{"formula": "Y27BN26", "sg": "Fm-3m", "xc": "r2SCANh", "ρ_calc [g/cc]": 5.79, "E_compound − E_competing phases [meV/atom]": 54}